Simulation summary

According to r2SCAN molecular dynamics, the recoil ejection of SiF2 from the surface of Si₀.₅Ge₀.₅(100)-(2 × 1) with singly H-capped dimer atoms and 4.9 × 10¹⁴ cm⁻² of H replaced by F (surface-normal impulse toward the vacuum on all of SiF₂, linked to the slab by 2 Si–Si bonds, its Si located 3.01 Å below the uppermost atom, 1.22 nm² cell at 0 K) (remark: not checked against measurements; the threshold for a recoil of one of its atoms alone could be quite different) has a critical recoil energy of 5.36 eV and a ratio of threshold recoil energy to frozen-atom removal energy of 1.44. According to r2SCAN molecular dynamics, the recoil ejection of WCl from the surface of clean W(110) surface after addition of 7.1 Cl/nm² (collective kick of the WCl unit (shared ligands in) along the surface normal, outward, 10 W–W, 1 W–Cl and 2 Cl–W bonds to the surface, W at −1.93 Å relative to the highest atom, 0.85 nm² cell, 0 K) (remark: this method missed its lab check on differences between elements' cohesive energies; it probably has to squeeze past another atom; the threshold for a recoil of one of its atoms alone could be quite different) has a critical recoil energy of 12.3 eV and a ratio of threshold recoil energy to frozen-atom removal energy of 1.19. At the r2SCAN molecular dynamics level, the recoil ejection of Cl from the surface of initially bare Mo(110), then modified (added Cl: 1.2 per nm²) (kick along the outward normal to the Cl atom, which has 3 Cl-Mo bonds to the surface and is outermost, 0.84 nm² cell at 0 K) (remark: this method missed its lab check on differences between elements' cohesive energies) shows a critical recoil energy of 4.51 eV and a ratio of threshold recoil energy to frozen-atom removal energy of 1.02.